Simulation summary

formula; case; theory; remark; result
reaction PhEt* → cyclo[C(CHCH3)CHCHCHCHCH]* + H* on Mo(321); PhEt: ethylbenzene; optB88-vdW//rev-vdW-DF2; the same calculation in rev-vdW-DF2 missed its lab check; "barrier height from the adsorbed reactant to the transition state 0.19 eV; transition-state energy referenced to the vapour-phase reactant -2.23 eV"
reaction Ir(EtCp)(chd)* → Ir(cyclo[C(CHCH3)CHCHCHCH])(chd)* + H* on Ir(211) precovered with 7.7 O per nm²; 1.82 nm² cell, chd: 1,3-cyclohexadiene; RPBE//rev-vdW-DF2; DFT didn't follow the whole path; "barrier height from the adsorbed reactant to the transition state 2.87 eV; transition-state energy referenced to the vapour-phase reactant 2.87 eV"
CH2CHCH2O* → CH2CHCH2* + O* on Ru(0001); -; RPBE//rev-vdW-DF2; -; barrier height from the adsorbed reactant to the transition state 0.61 eV
CH2CNHC* → CH2CNC* + H* on Co(0001); -; RPBE//rev-vdW-DF2; -; barrier height from the adsorbed reactant to the transition state 1.20 eV
surface reaction Al(N(CH3)2)Br(ads) → Al(N(CH3)2)(ads) + Br(ads) on Al3Ti(110) with Al termination; -; RPBE//rev-vdW-DF2; the top lies below the separated reactants or products; barrier height from the adsorbed reactant to the transition state 0.76 eV
Cl atom transfer from adsorbed SiCl3N(CH3)2 to the Si-terminated (112) surface of tetragonal MoSi2, leaving SiCl2N(CH3)2*; -; r2SCAN+rVV10//rev-vdW-DF2; "the same calculation in rev-vdW-DF2 missed its lab check; the saddle is mainly another motion than the bond's breaking"; "barrier height from the adsorbed reactant to the transition state 0.84 eV; transition-state energy referenced to the vapour-phase reactant -0.20 eV"
cleavage of bromine from surface-bound AlH3Br, with AlH3 and Br both staying adsorbed, on Al3Ta(110) terminated by aluminum; -; r2SCAN+rVV10//rev-vdW-DF2; the same calculation in rev-vdW-DF2 missed its lab check; barrier height from the adsorbed reactant to the transition state 0.16 eV
reaction Ti(Cp)* → Ti* + (Cp)* on Si-terminated C54-TiSi2(111); -; rev-vdW-DF2; this method missed its lab check; barrier height from the adsorbed reactant to the transition state 2.32 eV